First-principles data

Compound  Case  Theory  Remark  Shortest bond from adsorbate Mg to surface Ru [Å]
MgCp2 adsorbed on bare Ru(0001)  molecularly adsorbed at 0.99 per nm²  rev-vdW-DF2  partly dissociated, with a bond stretched by over 18%  2.60